First-principles data

AlSiAsSe in P3m1 (at 300 K) was studied in r2SCAN+rVV10, where its grain-interior phonon thermal conductivity parallel to a at 100 nm grain size equals 18 W/(m·K), its κL along b in a single 100 nm grain equals 18 W/(m·K) and its phonon thermal conductivity in the c direction inside one 100 nm grain equals 0.99 W/(m·K).